DFT results

Calculations on WMoSe$_{3}$Te (Pmc2$_{1}$) with PET-MAD-S 1.6+D3(BJ) (machine-learned potential) yield a lowest optical phonon at the zone centre (negative if imaginary) of 20.82 cm⁻¹. With DFT-PBEsol, we obtain for Rb$_{4}$HCl$_{3}$ (P4/mmm) a lowest optical phonon at the zone centre (negative if imaginary) of 27.73 cm⁻¹. With DFT (LDA), we obtain for GeSb$_{2}$S$_{2}$Te$_{2}$ (R3m) a lowest optical phonon at the zone centre (negative if imaginary) of 41.16 cm⁻¹. Calculations on Ga$_{2}$Al$_{2}$SiO$_{8}$ (C2/m) with DFT-PBEsol yield a lowest optical phonon at the zone centre (negative if imaginary) of 107.3 cm⁻¹.